Computed values

Within HSE, CaNbO$_{6}$V (Cm) (remark: doubtful: the cell and its end members may not have kept one structure) is found to have an energy of mixing from CaV2O6 and CaNb2O6 in the C2/m structure of 34.18 meV/atom.